Calculated properties

## NaBr2(ClO2) (C2)
HSE06, on the structure from r²SCAN results
electronic permittivity in HSE06: 2.97

## Al2Mg2N4Sr (P4/m)
r2SCAN results
volume: 12 Å³ per atom

## Br3ClZn (C2/c)
r²SCAN+rVV10 results
remark: without LO-TO splitting
highest zone-center phonon: 313 cm⁻¹

## CaCd2P2 (P-3m1), temperature: 300
Boltzmann equation in PET-MAD, on a structure that the potential relaxed and DFT didn't results
mean lattice thermal conductivity at 300 K by the Boltzmann equation in a learned potential: 3.55 W/(m K)
lattice thermal conductivity in its best direction at 300 K by the Boltzmann equation in a learned potential: 3.66 W/(m K)
lattice thermal conductivity in its worst direction at 300 K by the Boltzmann equation in a learned potential: 3.34 W/(m K)
ratio of the best direction's lattice thermal conductivity to the worst's at 300 K by the Boltzmann equation in a learned potential: 1.10
mean lattice thermal conductivity with one isotope of each element at 300 K by the Boltzmann equation in a learned potential: 3.61 W/(m K)
mean width of the phonons, as a share of their frequency, at 300 K by the Boltzmann equation in a learned potential: 2.2 %

## monoclinic FOSc (P21/c)
r2SCAN results
density-of-states mass of the electrons: 3.49 mₑ
electron mass in the lightest direction: 2.58 mₑ
electron mass in the heaviest direction: 4.94 mₑ
electrons' distance to the next band at their edge: 0.23 eV
density-of-states mass of the holes: 8.42 mₑ
hole mass in the lightest direction: 0.77 mₑ

## Be(OH)2 (P212121)
r²SCAN+D3 results
formation energy: -1.8 eV per atom
lab value: formation enthalpy -907.1 kJ/mol (298.15 K)

## AlB2-type ScB2 (P6/mmm)
r2SCAN results
phonon-limited resistivity at 300 K along the best direction in r2SCAN: 8.42 μΩ cm
ratio of the highest to the lowest resistivity by direction in r2SCAN: 1.11
phonon-limited resistivity at 77 K by Ziman's formula: 0.22 μΩ cm
rise of the phonon-limited resistivity with temperature at 300 K in r2SCAN: 0.56 % per K
Drude lifetime of the electrons at 300 K in r2SCAN: 18.1 fs
plasma energy in r2SCAN: 5.57 eV

## BiNaO6Ti2 (R3), neutral oxygen monovacancy
r2SCAN results
energy of a vacancy of the most electronegative element: 4.71 eV
change of the net moment by a vacancy: 0.00 μB